formula & symmetry & case & theory & remark & result \\
\hline
hexagonal TcBaO3 & - & (10-11) surface & r²SCAN & on (10−11), next to Ba and Tc & DFT-r2SCAN reaction barrier for H2 dissociation starting from the free molecule and clean surface 0.164 eV \\
ZnMgS2 & Pna21 & (010) surface & r²SCAN & on (010), next to S and Zn & DFT-r2SCAN reaction barrier for H2 dissociation starting from the free molecule and clean surface 1.193 eV; kinetic barrier to dissociation of surface-bound H2 with the r2SCAN meta-GGA 1.34 eV; TS energy for H2 bond scission calculated with the r2SCAN meta-GGA 1.19 eV; E_ads(dissociated H2, adjacent fragments, r2SCAN) 0.96 eV \\
Al13Ag2 & P-1 & (-113) surface & r²SCAN & on (−113), nearest to Al & DFT-r2SCAN reaction barrier for H2 dissociation starting from the free molecule and clean surface 1.093 eV; TS energy for H2 bond scission calculated with the r2SCAN meta-GGA 1.09 eV \\
Zr3GeN & Cmcm & (130) surface & r²SCAN & on (130), with the saddle 0.33 eV below the gas & DFT-r2SCAN reaction barrier for H2 dissociation starting from the free molecule and clean surface 0 eV \\
SnGa2MgAs4 & I-4 & (100) surface & r²SCAN & on (100), next to Mg and Sn & DFT-r2SCAN reaction barrier for H2 dissociation starting from the free molecule and clean surface 0.72 eV; kinetic barrier to dissociation of surface-bound H2 with the r2SCAN meta-GGA 0.82 eV; TS energy for H2 bond scission calculated with the r2SCAN meta-GGA 0.72 eV; E_ads(dissociated H2, adjacent fragments, r2SCAN) 0.33 eV \\
RhYGe & Pnma & (101) surface & r²SCAN & on (101), with the saddle 0.09 eV below the gas & DFT-r2SCAN reaction barrier for H2 dissociation starting from the free molecule and clean surface 0 eV \\
ZnAg2SiTe4 & I-42m & (110) surface & r²SCAN & on (110), next to Te and Zn & DFT-r2SCAN reaction barrier for H2 dissociation starting from the free molecule and clean surface 0.89 eV; kinetic barrier to dissociation of surface-bound H2 with the r2SCAN meta-GGA 0.97 eV; TS energy for H2 bond scission calculated with the r2SCAN meta-GGA 0.89 eV \\
chalcopyrite AlCuSe2 & - & (110) surface & r²SCAN & on (110), next to Al and Se & DFT-r2SCAN reaction barrier for H2 dissociation starting from the free molecule and clean surface 1.09 eV; E_ads(dissociated H2, adjacent fragments, r2SCAN) 0.17 eV; TS energy for H2 bond scission calculated with the r2SCAN meta-GGA 1.09 eV \\
Ag2HgGeSe4 & I-42m & (001) surface & r²SCAN & on (001), next to Ag and Se & DFT-r2SCAN reaction barrier for H2 dissociation starting from the free molecule and clean surface 1.632 eV; E_ads(dissociated H2, adjacent fragments, r2SCAN) 1.54 eV; TS energy for H2 bond scission calculated with the r2SCAN meta-GGA 1.63 eV \\
La4ON3 & Cmmm & (010) surface & r²SCAN & on the LaN side of (010), next to La and N & DFT-r2SCAN reaction barrier for H2 dissociation starting from the free molecule and clean surface 0.055 eV; kinetic barrier to dissociation of surface-bound H2 with the r2SCAN meta-GGA 0.12 eV; TS energy for H2 bond scission calculated with the r2SCAN meta-GGA 0.06 eV; E_ads(dissociated H2, adjacent fragments, r2SCAN) -0.57 eV \\
Ti3Al7 & C2/m & (510) surface & r²SCAN & on (510) & DFT-r2SCAN reaction barrier for H2 dissociation starting from the free molecule and clean surface 0 eV \\
SnGa2Te & I-42d & (110) surface & r²SCAN & on (110), next to Ga and Sn & DFT-r2SCAN reaction barrier for H2 dissociation starting from the free molecule and clean surface 0.76 eV; E_ads(dissociated H2, adjacent fragments, r2SCAN) -0.38 eV; TS energy for H2 bond scission calculated with the r2SCAN meta-GGA 0.76 eV \\